Simulation summary

With DFT (r2SCAN), we obtain for Y3CuSiSe7 (space group P63) a shortest Si–Se distance of 2.25 Å, a shortest Cu–Se distance of 2.34 Å and a shortest Y–Se distance of 2.87 Å.